TaNiS3 [P21/m]
functional: r2SCAN+rVV10
remark: metallic, and in good metals electrons carry most of the heat
bulk over shear modulus: 1.65
longitudinal sound speed: 3.67 km/s
transverse sound speed: 2.12 km/s
mean sound speed: 2.36 km/s
Debye temperature: 264 K
minimum lattice thermal conductivity: 0.62 W/(m K)